DFT results

At the rVV10 level, MoGaOBr4 in C2 (on the lattice of MoGaOCl4) shows an average nearest-neighbour interatomic distance of 2.371 Å and an average distance from the Br site to the atoms in its nearest-neighbour shell of 2.518 Å.

According to GGA-PBEsol, MgSc2SeSTe2 in P1 has a hole effective mass (harmonic mean over directions) of 1.536 mₑ, a Voigt–Reuss–Hill shear modulus of 6.85 GPa, a Hill-averaged Young's modulus of 18.48 GPa, a Hill-averaged Poisson ratio of 0.349 and a polycrystalline longitudinal sound velocity of 2.837 km/s.

According to SCAN+rVV10, ordered AlAs0.5Sb0.5 in P-4m2 (+2.4% biaxial strain in the (001) plane) has a total energy per atom referenced to zero strain of 9.035 meV/atom and a direction-averaged in-plane stress σ_ip (positive for tension) of 2.272 GPa.

According to r²SCAN, CSi4 in C2/m has a near-Fermi-level density of states (DOS, window half-width ≈ 0.2 eV) of 0.060 states/eV per atom.

According to SevenNet-l3i5 (machine-learned potential), Cs2K2OBr2 in I4/mmm has a lowest zone-center optical phonon frequency (negative if imaginary) of 28.97 cm⁻¹.

At the HSE level, Zn2TeS in Pmc21 (remark: doubtful: it includes the strain energy of another functional's geometry) shows a ΔH_mix relative to ZnS (P63mc) and ZnTe (P63mc) of 46.02 meV/atom.

According to GGA-PBEsol, Na2GeN2 in I4/mmm (-1.5% biaxial strain in the (100) plane) has a total energy per atom referenced to zero strain of 2.804 meV/atom and a direction-averaged in-plane stress σ_ip (positive for tension) of -1.899 GPa.

At the N12 level, MgZnTl2F6 in Fm-3m shows a mean clamped-ion dielectric constant of 3.080, a n_∞ (orientational average) of 1.755 and a birefringence (n_e − n_o) of 0.000.

According to PET-OMAD-S (machine-learned potential), Na2MgSnSe4 in I-4 (at 1 GPa) (remark: doubtful: it relaxed to a cell whose proportions differ from the given one's by over 8%) has a lowest zone-center optical phonon frequency (negative if imaginary) of 45.77 cm⁻¹.

According to r²SCAN, ordered Sn0.375Ge0.625 in P-4m2 (-1.5% biaxial strain in the (110) plane) (remark: without LO-TO splitting) has a top zone-centre optical mode of 262 cm⁻¹.

According to r²SCAN, Na2TiCrSe4 in P2/m has a ΔE_f of -1.2 eV atom⁻¹.

At the optPBE-vdW level, MnCo2AuN in P4/mmm shows a near-Fermi-level density of states (DOS, window half-width ≈ 0.2 eV) of 0.781 states/eV per atom, a degree of spin polarisation around E_F of -46.02 % and a maximum local spin moment of 3.247 μ_B.

According to HSE, In5P4Sb in R3m has a theoretical electronic band gap of 0.0 eV.

At the r²SCAN level, Ni2Cu2Al in I4/mmm (+1% biaxial strain in the (001) plane) shows a relative change in the (001) interplanar spacing of -1.642 %.

According to GGA-PBEsol, V2CGe in R-3m has a volume per atom of 12 A^3/atom.

According to r2SCAN+SOC, Ni2AuCd in P4/mmm has a theoretical electronic band gap of 0.0 eV.

At the GGA-PBEsol level, KNa2As in R3m shows a near-Fermi-level density of states (DOS, window half-width ≈ 0.2 eV) of 0.170 states/eV per atom, an average v_F of 1.403 10⁵ m/s, a Voigt–Reuss–Hill shear modulus of 8.87 GPa, a Hill-averaged Young's modulus of 22.00 GPa, an elastic stiffness constant C11 of 42.25 GPa and an elastic stiffness constant C12 of 14.46 GPa.

At the PET-OMat-S (machine-learned potential) level, CaZn2AlSi in Imm2 shows a volume per atom of 19 A^3/atom.

According to GGA-PBEsol, TlGeSbI6 in P312 (remark: without LO-TO splitting) has a top zone-centre optical mode of 155 cm⁻¹.

At the PET-OMat-S (machine-learned potential) level, In3Al2P2Sb3 in R3m (+3% uniaxial strain along [1-100], other dimensions held) (remark: without LO-TO splitting) shows a top zone-centre optical mode of 394 cm⁻¹.

At the WC level, BaHSBr in P63mc shows a theoretical electronic band gap of 3.7 eV.

At the HSE level, Na2Ga2SSe3 in C2 shows a length of lattice vector a of 11.55 Å, a b of 6.558 Å, a lattice parameter c of 6.485 Å, a theoretical density of 3.652 g/cm3, an average nearest-neighbour interatomic distance of 2.458 Å and a lattice angle β of the conventional cell of 122.8 deg.

According to GGA-PBEsol, LaGeNO2 in Imma has a theoretical E_g (direct) of 1.207 eV.

At the PET-OMat-S (machine-learned potential) level, Nb3TiRh2 in P4mm shows a volume per atom of 17 A^3/atom.